Calculated properties

Calculations on a (001) slab of Ni4Co (space group #87) (thickness t = 6.9 Å) with DFT (LDA) yield a density of electronic states g(E) within roughly 0.2 eV on either side of the Fermi level of 1.523 states/eV per atom, a spin polarization near the Fermi level of -80.83 % and a highest spin magnetic moment among all atomic sites of 1.862 Bohr magnetons. Calculations on a neutral Ta vacancy in CrTa2S6 (space group #12) (36-atom host supercell, chemical potentials taken from the elemental phases) with DFT-HSE06 (remark: doubtful: it includes the strain energy of another functional's geometry) yield a defect formation enthalpy ΔHf of 4.25 eV. Calculations on a Sb-on-Se substitution (site 3 of 5) in ordered HfPtSe2.5Te1.5 (space group #6) (site fraction 1/10) with r2SCAN-L yield a density of electronic states g(E) within roughly 0.4 eV on either side of the Fermi level of 0.254 states/eV per atom. With DFT-r2SCAN, we obtain for a Bi-on-Sn substitution in paolovite (SnPd2) (site fraction 1/8) a ΔE_sub of 1.15 eV. With DFT-r2SCAN, we obtain for a Si-on-Te substitution in cadmium telluride (6.25% Si-doped) a length of lattice vector a of 6.519 angstrom, a ⟨dNN⟩ (dopant site, 4-fold coordination) of 2.560 angstrom and a relative change in volume per atom of -1.803 %. With DFT-HSE06, we obtain for ordered Ta0.25Nb1.75N3 (space group #6) (remark: doubtful: it includes the strain energy of another functional's geometry) an excess enthalpy over a mechanical mixture of Pnma Ta2N3 and Pnma Nb2N3 of 1.483 meV atom⁻¹. With DFT-PBEsol, we obtain for a neutral Ni antisite on the Ag site in AgNiS4 (space group #13) (24-atom host supercell, chemical potentials taken from the elemental phases) a defect formation enthalpy ΔHf of -0.20 eV. With PET-OMat-S (machine-learned potential), we obtain for ordered LaIr2In0.5Ga1.5 (space group #115) an arithmetic mean of the Voigt and Reuss shear moduli of 25.35 GPa, a Hill-averaged Young's modulus of 71.22 GPa, a second-order elastic constant C11 of 162.5 GPa, a second-order elastic constant C12 of 97.82 GPa, a second-order elastic constant C13 of 108.4 GPa and a second-order elastic constant C33 of 170.3 GPa. Calculations on a neutral Rb interstitial in Rb2ZnGe (space group Cmcm) (32-atom cell, from the pure elements) with WC (remark: doubtful: it includes the strain energy of another functional's geometry) yield a defect formation enthalpy ΔHf of 1.49 eV. With DFT-r2SCAN, we obtain for a neutral Hg antisite on the Cs site in HgSnCs2Br6 (space group #148) (30-atom host supercell, chemical potentials taken from the elemental phases) (remark: doubtful: it includes the strain energy of another functional's geometry) a defect formation enthalpy ΔHf of 4.20 eV. Calculations on an Ag-on-Au substitution in In3Au2Pd3 (space group #193) (site fraction 1/8) with DFT-PBEsol yield a density of electronic states g(E) within roughly 0.4 eV on either side of the Fermi level of 0.436 states/eV per atom. With N12, we obtain for HfZr3Co4 (space group Pmmm) a density of electronic states g(E) within roughly 0.4 eV on either side of the Fermi level of 1.136 states/eV per atom. Calculations on a Sn-on-Al substitution in AlZnAgSc (space group #216) (site fraction 1/8) with r2SCAN+D3(BJ) yield a ΔE_sub of 0.56 eV. With EAM (force field), we obtain for a (010) slab of NiCo4 (space group #71) (thickness t = 7.0 Å) a specific surface energy of 2.94 J/m². Calculations on a neutral Ag vacancy in AgCu2SbTe4 (space group I-42m) (40-atom cell) with MS0 yield a density of electronic states g(E) within roughly 0.4 eV on either side of the Fermi level of 0.358 states/eV per atom. Calculations on the (10-10) surface of CaC6 (space group R-3m) (6.2 Å film) with r2SCAN+D3(BJ) yield a workfunction of 3.18 eV. Calculations on iron chromite (space group #63) with DFT-HSE06 yield a highest spin magnetic moment among all atomic sites of 3.535 Bohr magnetons. Calculations on a Mn-on-Ta substitution in wolframite-type scandium tantalate (site fraction 1/8) with DFT-PBEsol yield a ΔE_sub of 6.16 eV. Calculations on a (110) slab of In2MgSr3 (ca. 9 Å thick, outermost indium exchanged for tin) with DFT-r2SCAN yield a density of electronic states g(E) within roughly 0.2 eV on either side of the Fermi level of 0.612 states/eV per atom. With DFT-r2SCAN, we obtain for the (100) surface of UIr2Ge2 (space group P4/nmm) (6.2 Å film) (remark: not the ground state) a density of electronic states g(E) within roughly 0.2 eV on either side of the Fermi level of 0.721 states/eV per atom, a spin polarization near the Fermi level of 47.68 % and a highest spin magnetic moment among all atomic sites of 2.501 Bohr magnetons. With DFT-PBEsol, we obtain for a (110) slab of NiFe3Mn (space group #107) (thickness t = 5.9 Å) (remark: doubtful) a workfunction of 4.90 eV. Calculations on Fe substituting for Mn in MnO (space group R-3m) (under -3.6% of biaxial strain in the (0001) plane, 1 in 14) with DFT-PBEsol yield a length of lattice vector a of 3.033 angstrom, a c of 7.570 angstrom, a ⟨dNN⟩ (dopant site, 6-fold coordination) of 2.137 angstrom and a relative change in volume per atom of -0.366 %. Calculations on a (010) slab of Sn3InIr2Ca2 (space group #8) (thickness t = 4.3 Å) with DFT-HSE06 (remark: doubtful: it includes the strain energy of another functional's geometry) yield a specific surface energy of 1.01 J/m². With N12-SX, we obtain for a (110) slab of LiRbO (space group #62) (thickness t = 9.2 Å) a valence band maximum below the vacuum level of 2.65 eV.